First-principles data

Compound & Symmetry & Functional & Result \\
\hline
YAl$_{2}$Ga$_{2}$N$_{5}$ & R3m & r²SCAN & directional harmonic mean hole mass ⟨1/m$_{h}$*⟩⁻¹ 0.739 m0 \\
GaAl$_{4}$As$_{4}$P & I$\bar{4}$m2 & evGW0@PBEsol & calculated minimum direct band gap 1.910 eV \\